Simulation summary

Calculations on Cd4Sn2SiGeO12 [R-3] with PBE yield a m$_h$* (harmonic average over directions) of 2.187 m₀. With optB86b-vdW, we obtain for WMo3S6Te2 [Imm2] a m$_h$* (harmonic average over directions) of 2.857 m₀. Calculations on β-copper tetraiodomercurate (-2.4% uniaxial strain along [110]) with PBE yield a m$_h$* (harmonic average over directions) of 0.410 m₀, an energy difference ΔE with respect to the unstrained lattice of 1.915 meV/atom and a longitudinal stress in uniaxial tension (+) or compression (−) of -0.712 GPa. Calculations on InGaP2 [Cm] with PBEsol yield a m$_h$* (harmonic average over directions) of 0.169 m₀. With r2SCAN, we obtain for InSc$_2$BN$_4$ [#166] a m$_h$* (harmonic average over directions) of 0.736 m₀. Calculations on a nanosheet of GaInSSe (+1% biaxial strain in its plane) with PBEsol yield a m$_h$* (harmonic average over directions) of 2.657 m₀, an energy difference ΔE with respect to the unstrained lattice of 1.327 meV/atom and a mean in-plane 2D stress (positive = tensile) of 0.834 N/m. Calculations on GaBN$_2$ [#189] with LDA yield a m$_h$* (harmonic average over directions) of 1.101 m₀. With GFN1-xTB (tight binding), we obtain for a nanosheet of ZrSSe a m$_h$* (harmonic average over directions) of 0.484 m₀. With TPSS, we obtain for magnesium silicon arsenide [#33] a m$_h$* (harmonic average over directions) of 0.307 m₀. Calculations on edgarbaileyite (Hg$_6$Si$_2$O$_7$) (+0.8% uniaxial strain along [100]) with LDA yield a m$_h$* (harmonic average over directions) of 0.731 m₀. With GLLB-SC, we obtain for a nanosheet of BiSbTe$_3$ a m$_h$* (harmonic average over directions) of 0.729 m₀. With SCAN, we obtain for ScYAl2O6 [R32] a m$_h$* (harmonic average over directions) of 0.949 m₀.